DFT (r2SCAN) predicts that LaSbP2 (0 1 0) (Cm) (slab thickness = 11.9 Å) has an ionization energy of 4.45 eV.